compound & symmetry & system & theory & remark & result \\
\hline
La$_{5}$Ni$_{5}$Cu$_{2}$ & C2/m & Y$_{\mathrm{La}}$ defect (11-fold site), on 1 of 15 sublattice sites & DFT-HSE06 & - & substitutional energy -0.20 eV \\
Hf$_{2}$ZrPd$_{9}$ & P4/mmm & V$_{\mathrm{Hf}}^{×}$ defect, 24-atom supercell, referenced to the pure elements & DFT-PBEsol & - & formation energy E$_{f}$ 4.17 eV \\
Hf6C5O & C2/m & (010) surface, 9.8 Å film & r²SCAN+D3(BJ)-ATM & doubtful & near-Fermi-level density of states (DOS, window half-width ≈ 0.2 eV) 0.334 states/eV per atom \\
SrAu2Al2 & - & (100) film, about 9 Å thick (on the ordered crystal's own axes), with Ga for the outermost Al & DFT-r2SCAN & - & WF 3.79 eV \\